Simulation summary

When Ca2NiAuIn4 (Amm2, #38) is calculated with optPBE-vdW, the heat of formation is -0.46 eV per atom.